{"formula": "LiAl3As2Se2", "sg": "#115", "xc": "r2SCAN+rVV10", "volume [Å³ per atom]": 22.7}
{"formula": "B5C3N4", "sg": "#166", "xc": "r2SCAN meta-GGA", "net magnetic moment [μB per atom]": 0.00}
{"formula": "Mg2GeO4", "sg": "Imma", "experimental value": "Mg2GeO4 (spinel, Fd-3m): optical gap 5.1 eV (film, spectroscopic ellipsometry)", "xc": "HSE06 hybrid DFT", "computed band gap [eV]": 4.92}
{"formula": "Y-Rh-Bi compound Y5Rh2Bi", "sg": "#140", "xc": "r2SCAN meta-GGA", "mean energy of a set of vacancies [eV]": 1.00}